First-principles data

The yttrium–hydrogen complex (Y_Zr–H_i) in ordered Hf0.5Zr0.5O2 [No. 7] (net spin 1 μB at charge -1 and 0 μB at charge -2, in a metastable form at charge -1) was studied in DD-r²SCAN (remark: one charge is never the lowest (negative U); such values missed their lab check), where its relaxation energy (charge -1, from the geometry of charge -2) equals 1.87 eV, its Huang Rhys factor (charge -1, from the geometry of charge -2) equals 69, its effective phonon energy (charge -1, along the -1/-2 configuration coordinate) equals 24 meV, its relaxation energy (charge -2, from the geometry of charge -1) equals 2.55 eV, its Huang Rhys factor (charge -2, from the geometry of charge -1) equals 73 and its effective phonon energy (charge -2, along the -1/-2 configuration coordinate) equals 32 meV.

A vacant boron site in boron nitride (BN) [No. 216] (net spin 1 μB at charge -2 and 0 μB at charge -3) was studied in DD-r²SCAN (remark: such values missed their lab check), where its relaxation energy (charge -2, from the geometry of charge -3) equals 0.59 eV, its Huang Rhys factor (charge -2, from the geometry of charge -3) equals 4.8, its effective phonon energy (charge -2, along the -2/-3 configuration coordinate) equals 112 meV, its relaxation energy (charge -3, from the geometry of charge -2) equals 0.66 eV, its Huang Rhys factor (charge -3, from the geometry of charge -2) equals 5.1 and its effective phonon energy (charge -3, along the -2/-3 configuration coordinate) equals 123 meV.